DFT results

Compound & Space group & Functional & Remark & ZnO–ZnS mixing energy (P63mc endmembers as reference) [meV/atom] \\
\hline
O1 S1 Zn2 & No. 156 & GGA-PBEsol & doubtful: the cell and its end members may not have kept one structure & 134.8 \\